InGaO3 (R-3), (0001) surface, 4.7 Å film / DFT-PBEsol / γ_surf: 1.28 J m⁻²
La5Bi3 (P63/mcm, #193), point defect B_i^0, 32-atom cell, La-rich / SevenNet-l3i5 (machine-learned potential) / formation energy: -0.20 eV
ordered Ge0.375Si0.625 (R3m, #160) / DFT-PBEsol / unit cell dimension a: 3.910 Å / lattice parameter c: 38.25 Å
Ga5AlAs6 (P3m1, #156), point defect Va_As^0 (site 3 of 6), 48-atom cell / DFT-PBEsol / average outward movement of the atoms coordinating the defect site: -0.219 Å / maximum host-atom displacement: 0.649 Å